DFT results

- HfZrO4 in Pc, -2.4% uniaxial strain along [001]: GGA-PBEsol E(ε) − E(0) 6.720 meV per atom, uniaxial tensile stress (negative in compression) -7.938 GPa